{"formula": "amorphous SiO2 with a surface F coverage of 4.1 nm⁻²", "case": "etch step (*O)3SiF + HF(g) + NH3(g) → (*O)2SiF2 + *OH + NH3(g) (HF breaking the Si-O back bond, with NH3 as the proton's relay), 1.45 nm² slab cell, reaction at the Si with starting bonds of 1.56 Å to F and 1.61, 1.62 and 1.64 Å to O, of which the 1.64 Å one is cleaved", "xc": "r2SCAN+rVV10", "remark": "one patch of a glass that a learned potential made; one site of one small amorphous model; the surface is metastable, as it has a lower form", "length of the new Si-F bond in the product [Å]": 1.57, "length of the new O-H bond in the product [Å]": 0.96}